Calculated properties

Within transition-state theory on optB88-vdW//r2SCAN+rVV10, the reaction Hf(MeCp)2Me(OMe) → C14H19HfO* + H* (by C-H scission; Hf(MeCp)2Me(OMe) = methoxo(methyl)bis(methylcyclopentadienyl)hafnium) on Ru(0001) at full monolayer H* coverage on fcc sites (at a gas pressure of 10 Pa, in a 1.01 nm² simulation cell) (remark: r2SCAN+rVV10 missed its lab check on sticking probabilities; another reaction may be faster; crowded by its periodic images) is found to have an Arrhenius activation energy at 250 °C, relative to the adsorbed state of 1.60 eV and a decadic logarithm of the rate coefficient in s⁻¹ for reaction out of the adsorbed state at 250 °C of -2.5.

Within transition-state theory on ωB97M-V//r2SCAN+rVV10, the reaction [C2H3O2]* + Mo(MeCp)(CO)2(NO) → [C2H3O2]Mo(MeCp)(CO)(NO)* + CO (Mo(MeCp)(CO)2(NO) = dicarbonyl(methylcyclopentadienyl)(nitrosyl)molybdenum) at a full inhibitor layer of acetic acid (bound by AcOH + OH* → C2H3O2* + H2O; 3.4 per nm²), less one molecule per cell, on a-SiO2 with an OH site density of 4.1 sites/nm² (at a gas pressure of 10 Pa, in a 1.45 nm² simulation cell) (remark: not checked against measurements; from a constrained structure, not a true saddle; one patch of a glass that a learned potential made; the slab has a lower form; with estimated vibrations) is found to have an Arrhenius activation energy at 250 °C, relative to the adsorbed state of 1.41 eV, a decadic logarithm of the rate coefficient in s⁻¹ for reaction out of the adsorbed state at 250 °C of -1.1, a log10 of the back-reaction rate constant in s⁻¹ at 250 °C of 11.6 and a log10 of the reaction probability per impingement at T = 250 °C of -11.7.

Within transition-state theory on optB88-vdW//r2SCAN+rVV10, the reaction O-H* + HfCl4 → O-HfCl3* + HCl at a full inhibitor layer of butanethiol (bound by BuSH + OH* → C4H9S* + H2O; 3.8 per nm²), less one molecule per cell, on (-111) facet of monoclinic HfO2 bearing 2.3 terminal and 2.3 bridging hydroxyl (OH) groups per square nanometer (at a gas pressure of 10 Pa, in a 1.31 nm² simulation cell) (remark: not checked against measurements; from a constrained structure, not a true saddle; with estimated vibrations) is found to have an Arrhenius activation energy at 250 °C, relative to the adsorbed state of 0.64 eV, a decadic logarithm of the rate coefficient in s⁻¹ for reaction out of the adsorbed state at 250 °C of 7.0, a log10 of the back-reaction rate constant in s⁻¹ at 250 °C of 12.5 and a log10 of the reaction probability per impingement at T = 250 °C of 0.0.

Within transition-state theory on optB88-vdW//r2SCAN+rVV10, the reaction SiMe2Cl2 → SiC2H6Cl* + Cl* (SiMe2Cl2 = dichlorodimethylsilane) on clean Cu(111) surface (at a gas pressure of 10 Pa, in a 0.88 nm² simulation cell) (remark: r2SCAN+rVV10 missed its lab check on sticking probabilities) is found to have an Arrhenius activation energy at 250 °C, relative to the adsorbed state of 0.95 eV, a decadic logarithm of the rate coefficient in s⁻¹ for reaction out of the adsorbed state at 250 °C of 3.3, a log10 of the back-reaction rate constant in s⁻¹ at 250 °C of 1.3 and a log10 of forward reaction events per site per second at 250 °C, disregarding the reverse reaction of -4.3.

The reaction [C4H9S]* + Ru(cymene)(chd) → [C4H9S]Ru(cymene)* + chd (Ru(cymene)(chd) = (1,3-cyclohexadiene)(p-cymene)ruthenium) at a full inhibitor layer of butanethiol (bound by BuSH → C4H9S* + ½ H2; 5.6 per nm²) on bare TiN(100) (1.78 nm² cell, gas at 10 Pa) was studied in transition-state theory on r2SCAN+rVV10 (remark: not checked against measurements; from a constrained structure, not a true saddle; its electronic state is in doubt; the reference layer relaxed to a lower form; with estimated vibrations), where its Arrhenius activation energy at 250 °C, relative to the adsorbed state equals 6.47 eV, its log10 of the forward prefactor in s⁻¹ at 250 °C, with the adsorbed state as the initial state equals 12.6, its decadic logarithm of the rate coefficient in s⁻¹ for reaction out of the adsorbed state at 250 °C equals -49.7 and its log10 of the reaction probability per impingement at T = 250 °C equals -64.5.

The reaction [C4H9S]* + MoCl5 → Cl* + [C4H9S]MoCl4 at a full inhibitor layer of butanethiol (bound by BuSH → C4H9S* + ½ H2; 6.1 per nm²) on clean W(110) surface (at a gas pressure of 10 Pa, in a 1.48 nm² simulation cell) was studied in transition-state theory on optB88-vdW//r2SCAN+rVV10 (remark: not checked against measurements; each molecule is taken to wait as the bound ion; from a constrained structure, not a true saddle; the adsorbed precursor is ionized, so this holds only at about one per cell; the top may be a constrained point on the way into the layer; with estimated vibrations), where its Arrhenius activation energy at 400 °C, relative to the adsorbed state equals 3.48 eV and its decadic logarithm of the rate coefficient in s⁻¹ for reaction out of the adsorbed state at 400 °C equals -14.3.